Simulation summary

AgBiS₂ (silver bismuth sulfide) (R3m) by MN15 (remark: doubtful: it relaxed to a cell whose proportions differ from the given one's by over 8%) => computed band gap 3.63 eV; vs measured: AgBiS2 (phase not stated): optical gap 0.9 eV (reflectivity)
Ca2GeP2 (Cmc21) by AK13 => mean electron effective mass 0.39 m_e